DFT (r2SCAN) run on IrB (Cmcm), on the lattice of NiB finished: average nearest-neighbor distance = 1.951 Å, ⟨d⟩ from the Ir site to its 7 NNs = 2.134 Å
DFT (r2SCAN) run on Hf2N4VZr (P3m1), on the lattice of Hf2ZrTaN4 finished: average nearest-neighbor distance = 2.236 Å, ⟨d⟩ from the V site to its 6 NNs = 2.186 Å
hybrid DFT (HSE06) run on Li2ScBS4 (I-4), on the lattice of Li2AlBS4 finished: average nearest-neighbor distance = 2.092 Å, ⟨d⟩ from the Sc site to its 4 NNs = 2.405 Å
DFT (r2SCAN) run on SrScZn2Ga2 (P-3m1), on the lattice of SrYZn2Ga2 finished: average nearest-neighbor distance = 2.792 Å, ⟨d⟩ from the Sc site to its 12 NNs = 2.961 Å
hybrid DFT (HSE06) run on ordered Si0.5Ge0.5 (P-6m2), +3.6% shear strain between [0001] and [11-20] finished: average nearest-neighbor distance = 2.385 Å, smallest first-neighbour distance of germanium = 2.389 Å, maximum distance from Ge to its first-shell neighbors = 2.476 Å
DFT (r2SCAN) run on Ni2Si2Sr (I4/mmm), -3.6% biaxial strain in the (001) plane, other dimensions held finished: average nearest-neighbor distance = 2.427 Å, smallest first-neighbour distance of silicon = 2.259 Å, maximum distance from Si to its first-shell neighbors = 2.259 Å
DFT (r2SCAN) run on Ag3Br6Lu (R3), on the lattice of Na3LuBr6 finished: average nearest-neighbor distance = 2.679 Å, ⟨d⟩ from the Ag site to its 6 NNs = 3.067 Å
DFT (r2SCAN) run on MgCN2 (magnesium cyanamide) (R-3m), +2.25% shear strain between [11-20] and [1-100] finished: average nearest-neighbor distance = 1.463 Å, smallest first-neighbour distance of carbon = 1.223 Å, maximum distance from C to its first-shell neighbors = 1.223 Å
DFT (r2SCAN) run on Ru2VZn (P4/mmm), -1.5% uniaxial strain along [110], other dimensions held finished: average nearest-neighbor distance = 2.546 Å, smallest first-neighbour distance of zinc = 2.586 Å, maximum distance from Zn to its first-shell neighbors = 2.612 Å
DFT (r2SCAN) run on BaCa2Te3 (P-3m1), on the lattice of Ca2PbTe3 finished: average nearest-neighbor distance = 3.187 Å, ⟨d⟩ from the Ba site to its 6 NNs = 3.384 Å
DFT (r2SCAN) run on fluorite-type cobalt disilicide (Fm-3m), +2.25% shear strain between [110] and [001] finished: average nearest-neighbor distance = 2.291 Å, smallest first-neighbour distance of silicon = 2.291 Å, maximum distance from Si to its first-shell neighbors = 2.311 Å
r2SCAN+D3(BJ) run on orthorhombic silicon disulfide, -2.25% uniaxial strain along [010], other dimensions held finished: average nearest-neighbor distance = 2.128 Å, smallest first-neighbour distance of sulfur = 2.128 Å, maximum distance from S to its first-shell neighbors = 2.128 Å
DFT (r2SCAN) run on Al2Se5 (I4/m), +2% uniaxial strain along [100], other dimensions held finished: average nearest-neighbor distance = 2.453 Å, smallest first-neighbour distance of selenium = 2.416 Å, maximum distance from Se to its first-shell neighbors = 2.691 Å
DFT (r2SCAN) run on RbSTeY (R3m), on the lattice of CsYSTe finished: average nearest-neighbor distance = 3.077 Å, ⟨d⟩ from the Rb site to its 6 NNs = 3.622 Å
DFT (PBEsol) run on Ag2CuSn (P2/m), on the lattice of Ag2CuAl finished: average nearest-neighbor distance = 2.734 Å, ⟨d⟩ from the Sn site to its 12 NNs = 2.770 Å
DFT (PBEsol) run on Ge2SSeTe2 (C2), on the lattice of Sn2SSeTe2 finished: average nearest-neighbor distance = 2.450 Å, ⟨d⟩ from the Ge site to its 4 NNs = 2.543 Å